Computed values

With PBEsol, we obtain for ilmenite-type MnNiO3 in R-3, rhombohedral (-1.6% biaxial strain in the (11-20) plane) a magnetic moment of 0.2 μB/atom. Measurements on unstrained MnNiO3 (ilmenite, R-3) find a saturation moment per atom of 0.14 μB (approximate, per formula unit).
Calculations on SrBaRu2O6 in Fm-3m, cubic (at 2 GPa) with PBEsol yield a magnetic moment of 0.3 μB/atom.